Calculated properties

With Boltzmann equation in r2SCAN, with Mg's mass set to 89, we obtain for CuMgInTe3 (C2221) (temperature: 300, mass of: Mg, mass: 89.0) an orientation-averaged phonon thermal conductivity at room temperature from the Boltzmann transport equation using r²SCAN and a modified mass for one element of 5.99 W/mK, a phonon thermal conductivity κ_ph in the highest-κ direction at room temperature, from the Boltzmann equation with r2SCAN and a modified mass for one element of 6.53 W/mK, a lattice thermal conductivity along the least conductive direction at room temperature (BTE, r2SCAN, one element's atomic mass modified) of 5.16 W/mK, a r2SCAN-BTE phonon thermal conductivity anisotropy factor (highest/lowest direction) at room temperature after changing the atomic mass of one element of 1.27, an orientationally averaged lattice thermal conductivity κ_l at room temperature with monoisotopic elements and mass substitution on one species (Peierls–Boltzmann equation, r2SCAN) of 6.08 W/mK and a mean relative phonon linewidth at room temperature (BTE, r2SCAN, one element's mass changed) of 1.45 %.
With HSE06, we obtain for YGaN2 (Pna21) a calculated smallest valence-to-conduction band separation at the same k-point of 3.59 eV and a calculated E_g (with SOC) of 3.59 eV.
Calculations on Cu2NiO3 (I4/mmm) with r2SCAN yield a calculated density of 6.80 g/cm3, an energy relative to competing phases of 131 meV atom⁻¹, a cohesive energy of 4.27 eV atom⁻¹ and a Fermi-level density of states of 0.36 per eV per atom.
Calculations on BaGe3O4 (P-62c) with HSE06 yield a volume of 17.0 Å³/atom.
With perturbation theory (r2SCAN), we obtain for AgZnGaS3 (Cc) (temperature: 300, bands: hse06, carriers: holes, doping: 19) an electronic contribution to the dielectric constant as entered in AMSET of 6.1.
With r2SCAN, we obtain for Mn3Co4Ge (Im-3m) a rigidity modulus of 117 GPa and a modulus of elasticity of 297 GPa.
With r2SCAN+U, we obtain for LiV4OF11 (P1) a net magnetization of 0.47 Bohr magnetons per atom.
With HSE06, we obtain for In3Te (Imma) a calculated band gap of 0.00 eV.
With r2SCAN, we obtain for La2NiN3 (Immm) an enthalpy of formation of -1.02 eV atom⁻¹.
With r2SCAN, we obtain for CaAl2P2 (P63/mmc) a calculated density of 2.43 g/cm3, an energy relative to competing phases of 25 meV atom⁻¹ and a cohesive energy of 4.10 eV atom⁻¹.
With HSEsol, we obtain for Sb2TeBr (R-3m) a calculated band gap of 0.18 eV.
Calculations on InGa2P3 (Cc) with r2SCAN yield an ε_∞ (r2SCAN) of 9.50.